PBEsol run on ordered Mg0.5Cd0.5O (#122), at 12 GPa finished: softest optical mode frequency at q = 0 (negative if unstable) = 108.7 cm⁻¹, average high-frequency dielectric constant = 4.578, static refractive index n(0) averaged over directions = 2.140, birefringence n∥ − n⊥ relative to the optic axis = 0.039
PET-MAD-S 1.6 (machine-learned potential) run on LaTa2Ir2 (#139) finished: softest optical mode frequency at q = 0 (negative if unstable) = 79.08 cm⁻¹
r²SCAN run on TaIrSi (#216) finished: softest optical mode frequency at q = 0 (negative if unstable) = 200.9 cm⁻¹, average lattice thermal conductivity at 300 K = 49.96 W/m·K, isotopically pure lattice thermal conductivity κ_pure at 300 K, averaged over x, y and z = 50.46 W/m·K
vdW-DF3-opt2 run on hexagonal-diamond Ge (P63/mmc), +1.2% biaxial strain in the (11-20) plane finished: softest optical mode frequency at q = 0 (negative if unstable) = 34.74 cm⁻¹
PBEsol run on VIr3 (#221) finished: softest optical mode frequency at q = 0 (negative if unstable) = 123.7 cm⁻¹
PET-OMAD-S+D3(BJ) (machine-learned potential) run on Mo2S2SeTe (#8) finished: softest optical mode frequency at q = 0 (negative if unstable) = 102.6 cm⁻¹
vdW-DF-cx run on BN (#187), +1.5% axial strain along [0001] at fixed cross-section finished: softest optical mode frequency at q = 0 (negative if unstable) = 65.57 cm⁻¹
PBEsol run on YRhTe (#216) finished: softest optical mode frequency at q = 0 (negative if unstable) = 146.0 cm⁻¹